When a tetragonal KNbO3(001) thin film (space group P4mm) with iron (001) top and bottom electrodes shorted together (17 cation planes thick, ending in KO, bcc Fe strained to fit the film, abrupt single-domain model) is calculated with r²SCAN+rVV10 (remark: not checked against measurements; sensitive to the k-mesh; carriers spilled into the film in r2SCAN+rVV10, so barriers and fields reflect a pinned band edge, not the interface), the electric displacement D at the film center is 22.4 μC/cm².